Computed values

Crystal & System & Theory & Remark & Result \\
\hline
regular silicon-silicon bond near the interface of SiO$_2$ with (001) silicon (structural model 3) & 1.6 Å into the Si from interface 1 & TASK & one site in one model; one charge is only metastable; the same calculation in HSE06 missed its lab check & (+2/+1) charge transition level above the Si VBM -0.56 eV; (+2/0) charge transition level above the Si VBM -1.08 eV; (+1/0) charge transition level above the Si VBM -1.60 eV \\
nitrogen vacancy near the interface of silicon (111) with Si$_3$N$_4$ & 2.9 Å into the amorphous Si3N4 from interface 2, at a site bonded to 3 Si & r²SCAN & one site in one model; one charge is only metastable; includes a wider rearrangement of the stack; the same calculation in HSE06 missed its lab check & (+1/-1) charge transition level above the Si VBM -0.19 eV; (0/-1) charge transition level above the Si VBM -1.27 eV \\
interstitial H near the interfaces of the Si(001)/SiO$_2$/Hf$_{0.5}$Zr$_{0.5}$O$_2$ stack & 2.8 Å into the amorphous SiO2 from interface 3, the second interface of SiO2 with Hf0.5Zr0.5O2, bonded to 1 O at charge +1, bonded to 1 Hf at charge -1 & HSE06 & one site in one model; this method missed its lab check & (+1/-1) charge transition level above the Si VBM 0.73 eV; E$_c$ − E(+1/-1), Si 0.40 eV; E$_t$ − E$_v$ (+1/-1), a-Hf$_{0.5}$Zr$_{0.5}$O$_2$ 4.02 eV; E$_C$ − E$_t$ (+1/-1, a-Hf$_{0.5}$Zr$_{0.5}$O$_2$) 1.29 eV; E$_t$ − E$_v$ (+1/-1), a-SiO$_2$ 4.55 eV; E$_C$ − E$_t$ (+1/-1, a-SiO$_2$) 2.93 eV \\
Si vacancy near the HfO$_2$/Si(001) interface & 0.3 Å into the Si from interface 1, the upper (001) face of Si against HfO2, at a site bonded to 2 O + 2 Si & HISS & one site in one model; a metastable level in HSE06; includes a wider rearrangement of the stack; not converged with the cell's size; the same calculation in HSE06 missed its lab check & (-1/-2) charge transition level above the Si VBM 1.20 eV \\
an O vacancy near the interface of HfO2/SiO2 on Si(001) & 3.5 Å into the amorphous HfO2 from interface 2, the first interface of SiO2 with HfO2, at a site bonded to 3 Hf & HISS & one site in one model; one charge is only metastable; the glass itself may hold the carrier; the defect moves or rebonds away from this site; a lower structure may be missing; the same calculation in HSE06 missed its lab check & (+2/0) charge transition level above the Si VBM 1.91 eV \\
interstitial H near the Si$_4$O$_5$N$_2$/Si(001) interface & 0.1 Å into the Si from interface 1, bonded to 1 N at charge +1, bonded to 1 Si at charge -1 & r²SCAN & one site in one model; one charge is only metastable; the same calculation in HSE06 missed its lab check & (+1/0) charge transition level above the Si VBM 1.17 eV; (+1/-1) charge transition level above the Si VBM 0.77 eV \\